First-principles data

With CAM-B3LYP, we obtain for Be$_2$HgCd$_3$Te$_6$ (#156) a calculated minimum direct energy gap of 3.666 eV.